First-principles data

With PET-OMAD-S+D3(BJ) (machine-learned potential), we obtain for GeSi₂O₆ in C2 (-1.6% strain applied along the [001] axis) an average volume per atom of 12.5 Å^3/atom.
With optB88-vdW, we obtain for LiRh₂As in Fm3̄m (at 6 GPa) an average volume per atom of 12.7 Å^3/atom.
With rVV10, we obtain for MnBN2 in P-6m2 an average volume per atom of 12.7 Å^3/atom.
Calculations on Cd3SSe2 in Immm with r2SCAN yield an average volume per atom of 22.1 Å^3/atom.